Simulation summary

Formula; Space group; Case; Theory; Remark; Result
Ti3ZrC4; P-6m2; lattice fixed to that of Hf3ZrC4; r2SCAN; -; "average nearest-neighbor distance ⟨dNN⟩ 2.278 angstrom; average nearest-neighbor distance at the 6-coordinate Ti site 2.289 angstrom"
Mg2SrO3; P-3m1; -; PBEsol; without LO-TO splitting; maximum zone-center phonon frequency (no LO-TO splitting) 581 cm⁻¹